Simulation summary

Crystal & Space group & Case & Method & Remark & Result \\
\hline
Hf2Ge & I4/mcm & (101) surface & DFT-PBEsol & - & surface energy γ 2.19 J m-2 \\
ZrTaN & P4/nmm & - & r²SCAN+rVV10 & - & shear modulus G 113 GPa; E 291 GPa \\
CuGeAsSe & R3m & (11-20) slab & DFT-r2SCAN & on (11−20), next to As and Ge & DFT-r2SCAN reaction barrier for H2 dissociation starting from the free molecule and clean surface 0.626 eV; transition-state energy ETS for dissociative adsorption of H2 (r²SCAN) 0.63 eV; r2SCAN final-state (FS) energy of H2 split into neighbouring adsorbates -0.70 eV \\
YCuTe2 & P2/m & - & r²SCANh & - & formation energy -1.14 eV/atom \\
Zr4Sb2O11 & C2/c & - & DFT-r2SCAN & - & average volume per atom 15.1 Å³ per atom \\
Sc16W16PN47 & P1 & - & r²SCANh & - & computed bandgap 1.58 eV \\
La2TlIn & P4/mmm & (111) slab & DFT-r2SCAN & - & work function Φ 3.19 eV \\
Sn2Te5 & P1 & - & DFT-HSE06 & - & computed bandgap 0.00 eV \\